Calculated properties

- monoclinic ZrO2 (P21/c), Ge on Zr's site, neutral: r²SCAN distance from Ge to O (the nearest O) 1.87 Å, stretching force constant between Ge and O (the nearest O) 8.7 eV/Å², distance from Ge to O (the 2nd nearest O) 1.91 Å, stretching force constant between Ge and O (the 2nd nearest O) 5.3 eV/Å², distance from Ge to O (the 3rd nearest O) 1.94 Å, stretching force constant between Ge and O (the 3rd nearest O) 4.2 eV/Å²
- hydroxylated α-cristobalite SiO2(101) (single silanols, 4.9 OH/nm²), surface O atom (bonded to H and Si, and to Ga of the adsorbate; donating an H bond to O; 0.1 Å below the adsorbate-free surface's top heavy atom) beside intact adsorbed GaI3, coverage 0.61 per nm²: r²SCAN+rVV10 bond length O-H 0.98 Å, bond length O-Si 1.68 Å, bond length O-Ga (to the adsorbate) 2.02 Å, hydrogen-bond length from H to its acceptor (donated to O) 1.95 Å
- clean Ta(110), ordered monolayer of the thiol C6H5F9S (R-SH → RS* + ½ H2, R = 1H,1H,2H,2H-perfluorohexyl), 2.61 molecules per nm², 1 per cell: rev-vdW-DF2 number of gauche bonds in the tails 0 per cell, mean number of bonds to the surface 4 per molecule, mean bond length from the molecule's S to the surface's Ta 2.59 Å
- freestanding (112)-oriented tetragonal HfO2 (P42/nmc) thin film with a thickness of 8 cation layers, indexed on a 3.6 × 3.6 × 5.2 Å cell, at +3% biaxial strain, bare: one-shot HSE06 on r²SCAN+rVV10 orbitals and geometries (remark: not checked against measurements; it may have no barrier to the lower form; only metastable; the k-mesh can miss a band edge) electron affinity (from the bulk band edge, mean of both faces) 0.76 eV
- gaseous InCl2(NiPr2), name: dichloro(diisopropylamido)indium: G0W0@ωB97X-D3(BJ)//ωB97X-D3(BJ) binding energy of occupied level 1 (counted from the highest, with levels of like energy grouped) 8.5 eV
- alpha-quartz GeO2 (P3_121), F_O-F_O associate, charge +1, spin 1/2, about C1 symmetry, nucleus: F with 1 Ge at 1.72 Å, part of the defect, 3.2 Å from the atom with the most spin: HSE (remark: this charge is never the stable one; in a test radical the isotropic part was over 25% off the all-electron value) isotropic ¹⁹F hyperfine coupling a 4.35 MHz, axial ¹⁹F hyperfine coupling b (A∥ = a + 2b) 1.56 MHz
- one F atom interacting with a free-standing 1H-MoS2 monolayer containing one V_S on its top face: transition-state theory on rev-vdW-DF2 on r²SCAN+rVV10 geometries (remark: not checked against measurements; bonds of the sheet break open; the atom probably desorbs more easily than it passes; rough, by a factor of ten or more; no tunnelling) log10 of the rate of crossing the barrier through the sheet in s⁻¹ (from where it lands from above, 25 °C) -83.6, log10 of the rate of crossing the barrier through the sheet in s⁻¹ (from where it lands from above, 400 °C) -29.9
- h-BN (P63/mmc), B on N's site next to N on B's site, at the measured lattice, charge -1, spin 1/2, about C1 symmetry, nucleus: B with 3 N at 1.38 to 1.45 Å, 2.49 Å from the atom with the most spin: r²SCAN on HSE06 geometries (remark: this charge is never the stable one; in a test radical the isotropic part was over 25% off the all-electron value) isotropic ¹¹B hyperfine coupling a 4.66 MHz, axial ¹¹B hyperfine coupling b (A∥ = a + 2b) 2.55 MHz
- gas-phase ion-pair formation e⁻ + Fe(CO)3(OH2) → Fe(CO)2(OH2)⁻ (as loosely held pieces) + CO⁺ + e⁻: CCSD(T)//ωB97X-D3(BJ) (remark: not checked against measurements; some of this molecule's thresholds have a large triples correction; spin-contaminated; a ground state's spin is unsure) thermochemical threshold energy at 0 K 15.08 eV
- adsorbed Ir(CH2CCH2)(CO)3 on Ir(111) with preadsorbed CH3C at 6.2 per nm², 1.61 nm² cell: r²SCAN+rVV10//rev-vdW-DF2 (remark: the same calculation in rev-vdW-DF2 missed its lab check on clean surfaces; an adsorbed state may be short-lived) formation energy (against Ir(s), CH4(g), H2O(g) and H2(g)) 8.69 eV, change in adsorption energy from the clean surface (positive if weaker) 2.06 eV
- W_Ga with added H near the a-SiO2/a-InGaZnO4 interface, 0.3 Å into the amorphous InGaZnO4 from interface 1: HISS (remark: one site in one model; one charge is only metastable; the glass itself may hold the carrier; the passivant doesn't stay bonded at the defect; includes a wider rearrangement of the stack; not checked against measurements) transition level above valence band of amorphous InGaZnO4 (+1/0) 4.21 eV
- AlSb:Be (F-43m, N_Be = 5.4×10²⁰ cm⁻³, 3.12% of Al sites), periodic array of neutral dopants, at the undoped r2SCAN+rVV10 lattice, no spin-orbit coupling: r²SCAN (remark: not checked against measurements) number of free holes per dopant 1